Computed values

Pt3Te2, 2D sheet, under an in-plane biaxial strain of -2% by PET-OMat-S (machine-learned potential) => energy relative to the unstrained structure 12.30 meV/atom, mean normal membrane stress (tension positive) -3.962 N/m
SnZnCdO4 (space group Imma, orthorhombic), -3% strain applied along the [100] axis by PBEsol => energy relative to the unstrained structure 4.466 meV/atom, uniaxial normal stress (compression negative) -3.566 GPa
ZnMg2O3 (space group I4/mmm, tetragonal), +0.8% strain applied along the [100] axis by LDA => energy relative to the unstrained structure 0.541 meV/atom, uniaxial normal stress (compression negative) 2.348 GPa
rutile GeO2 (space group P4_2/mnm, tetragonal), under uniaxial strain of +1.6% in the [100] direction, other dimensions fixed by SevenNet-l3i5 (machine-learned potential) => energy relative to the unstrained structure 2.019 meV/atom, uniaxial normal stress (compression negative) 4.093 GPa
PbZnAg4Li2 (space group R-3m, rhombohedral), -3.6% (0001) biaxial strain by PET-OMat-S (machine-learned potential) => energy relative to the unstrained structure 15.58 meV/atom, mean in-plane stress (negative in compression) -3.861 GPa
rock-salt PbSe (space group Fm-3m), -2% biaxial strain in the (001) plane by revTPSS => energy relative to the unstrained structure 11.32 meV/atom, mean in-plane stress (negative in compression) -3.299 GPa
bronze-phase TiO2, under biaxial strain of +1.6% in the (001) plane, other dimensions fixed by GFN1-xTB (tight binding) => energy relative to the unstrained structure 5.540 meV/atom, mean in-plane stress (negative in compression) 5.003 GPa
AlGaN2 (space group P3m1, trigonal), under biaxial strain of -2.4% in the (11-20) plane, other dimensions fixed by CHGNet 0.3.0 (machine-learned potential) => energy relative to the unstrained structure 17.11 meV/atom, mean in-plane stress (negative in compression) -10.67 GPa
NbTiAlO6 (space group P4_2nm, tetragonal), under uniaxial strain of +3% in the [110] direction, other dimensions fixed by MACE-MPA-0 (machine-learned potential) => energy relative to the unstrained structure 10.90 meV/atom, uniaxial normal stress (compression negative) 10.42 GPa
beta-GaS (space group P63/mmc), -1.6% biaxial strain in the (0001) plane by PET-OMat-S+D3(BJ) (machine-learned potential) => energy relative to the unstrained structure 4.777 meV/atom, mean in-plane stress (negative in compression) -2.293 GPa
Zn2MgO3 (space group C2/m, monoclinic), +1.6% strain applied along the [100] axis by rigid-ion Morse (force field) => energy relative to the unstrained structure 2.027 meV/atom, uniaxial normal stress (compression negative) 4.396 GPa
ZnBe3O3Se (space group Pm, monoclinic), +0.75% strain applied along the [100] axis by SevenNet-0+D3(BJ) (machine-learned potential) => energy relative to the unstrained structure 0.167 meV/atom, uniaxial normal stress (compression negative) 0.651 GPa
RuZrN2 (space group R-3m, rhombohedral), [0001], [1-100] shear strain component = +2.4% by r²SCAN => energy relative to the unstrained structure 3.988 meV/atom, shear stress component 5.008 GPa
MoWS2Se2 (space group P3m1, trigonal), -3.6% (0001) biaxial strain by PBE+D3(BJ) => energy relative to the unstrained structure 41.93 meV/atom, mean in-plane stress (negative in compression) -10.66 GPa
AlGaLi2O4 (space group C2/m, monoclinic), under biaxial strain of +3% in the (010) plane, other dimensions fixed by PET-OMAD-S+D3(BJ) (machine-learned potential) => energy relative to the unstrained structure 14.86 meV/atom, mean in-plane stress (negative in compression) 9.096 GPa
Hg4Cd4S7Se (space group Pm, monoclinic), +0.5% (001) biaxial strain by Stillinger-Weber (force field) => energy relative to the unstrained structure 0.454 meV/atom, mean in-plane stress (negative in compression) 0.562 GPa
AgKO (space group I4/mmm, tetragonal), [110], [001] shear strain component = +1.5% by PET-MAD-S 1.6 (machine-learned potential) => energy relative to the unstrained structure 0.137 meV/atom, shear stress component 0.138 GPa
Zn5CoO6 (space group P3m1, trigonal), under biaxial strain of +2% in the (0001) plane, other dimensions fixed by SevenNet-l3i5 (machine-learned potential) => energy relative to the unstrained structure 8.521 meV/atom, mean in-plane stress (negative in compression) 5.278 GPa
Ni2FeMn (space group Cmmm, orthorhombic), -1.2% (100) biaxial strain by MEAM (force field) => energy relative to the unstrained structure 3.298 meV/atom, mean in-plane stress (negative in compression) -3.840 GPa
Mg2Li (space group P-3m1, trigonal), +0.75% strain applied along the [11-20] axis by PET-OMat-S (machine-learned potential) => energy relative to the unstrained structure 0.139 meV/atom, uniaxial normal stress (compression negative) 0.230 GPa
Pd5IrGeSi2 (space group Amm2), -1.5% biaxial strain in the (010) plane by PET-OMAD-S (machine-learned potential) => energy relative to the unstrained structure 3.534 meV/atom, mean in-plane stress (negative in compression) -2.597 GPa
CoFe7 (space group Im-3m, cubic), +1.2% (001) biaxial strain by PBEsol (remark: doubtful) => energy relative to the unstrained structure 2.954 meV/atom
GaInAg2Se4 (space group I-4, tetragonal), under biaxial strain of +2.4% in the (110) plane, other dimensions fixed by PBEsol => energy relative to the unstrained structure 10.79 meV/atom, mean in-plane stress (negative in compression) 2.768 GPa
ZrCs2I6 (space group Fm-3m, cubic), +1.6% (001) biaxial strain by PET-OMAD-S (machine-learned potential) => energy relative to the unstrained structure 1.020 meV/atom, mean in-plane stress (negative in compression) 0.236 GPa
SnZn2GeN4 (space group Pc, monoclinic), +2% strain applied along the [100] axis by PBEsol => energy relative to the unstrained structure 4.097 meV/atom, uniaxial normal stress (compression negative) 5.461 GPa
Ga2InAs3 (space group P3m1, trigonal), +1.6% (10-10) biaxial strain by vdW-DF-C09 => energy relative to the unstrained structure 4.785 meV/atom, mean in-plane stress (negative in compression) 1.857 GPa
Ge2Bi2Te5 (space group R3m, rhombohedral), under biaxial strain of +2.25% in the (0001) plane, other dimensions fixed by rev-vdW-DF2 => energy relative to the unstrained structure 7.277 meV/atom, mean in-plane stress (negative in compression) 1.760 GPa
Mg2SiO4 (space group P-3m1), +1.5% biaxial strain in the (10-10) plane by PET-OMat-S+D3(BJ) (machine-learned potential) => energy relative to the unstrained structure 3.885 meV/atom, mean in-plane stress (negative in compression) 3.908 GPa
NiPt2Pd (space group Pmmm, orthorhombic), -2.4% strain applied along the [010] axis by EAM (force field) => energy relative to the unstrained structure 2.313 meV/atom, uniaxial normal stress (compression negative) -2.080 GPa
CoMn2O3 (space group Immm, orthorhombic), under biaxial strain of -2.4% in the (001) plane, other dimensions fixed by rigid-ion Morse (force field) => energy relative to the unstrained structure 13.19 meV/atom, mean in-plane stress (negative in compression) -8.916 GPa
ZrHfO4 (space group Pmmn, orthorhombic), under uniaxial strain of +1% in the [100] direction, other dimensions fixed by LDA => energy relative to the unstrained structure 1.175 meV/atom, uniaxial normal stress (compression negative) 4.035 GPa
NbTaN2 (space group P-6m2, hexagonal), under uniaxial strain of +4.5% in the [11-20] direction, other dimensions fixed by PET-OMat-S (machine-learned potential) => energy relative to the unstrained structure 38.28 meV/atom, uniaxial normal stress (compression negative) 23.56 GPa